At the r²SCAN level, Zr2VB6 [R-3m, no. 166] (remark: doubtful: it includes the strain energy of another functional's geometry) shows a ΔH_mix relative to ZrB2 (P6/mmm) and VB2 (P6/mmm) of 89.12 meV/atom.